Computed values

[r²SCAN ΔSCF on r²SCAN+rVV10 geometries] Ir(111), with a quarter layer of O in fcc hollows (2×2), Cl atom (bonded to Ir of the surface) of reacted Si2Cl6 (split into Cl2Si (on Ir and O), Cl3OSi (with O from the slab, on Ir) and Cl (on Ir)), coverage 0.98 per nm² (remark: not checked against measurements; other products may be lower): Cl 2p3/2 binding energy plus the adsorbate-free surface's work function minus the 2p3/2 binding energy of Cl bonded to Si in gaseous Si2Cl6 = -3.80 eV, initial-state component of the Cl 2p3/2 binding energy shift with respect to Cl bound to Si in gaseous Si2Cl6, vacuum-referenced by adding the adsorbate-free surface's work function = -0.77 eV, final-state component ΔE_final of the Cl 2p3/2 shift from Cl bonded to Si in Si2Cl6 gas, after addition of the work function of the surface without adsorbate = -3.03 eV
[r²SCAN ΔSCF on r²SCAN+rVV10 geometries] hydroxylated α-Al2O3(0001) termination with 15.3 μ-OH/nm², Cl atom (in Cl2Zr; bonded to Zr; accepting an H bond from O) of the adsorbed product of the step O-H* + O-ZrCl3* → (O)2ZrCl2* + HCl (earlier: ZrCl4 binds at O-H and loses Cl as HCl), coverage 0.73 per nm² (remark: not checked against measurements; the product may have lower forms): Cl 2p3/2 BE shift (reference: Cl attached to Zr in ZrCl4 vapor) = -3.32 eV, Cl 2p3/2 initial-state shift vs. Zr-bound Cl in ZrCl4(g) = -2.56 eV, Cl 2p3/2 core-level shift minus its initial-state part, relative to Cl bonded to Zr in gas-phase ZrCl4 = -0.76 eV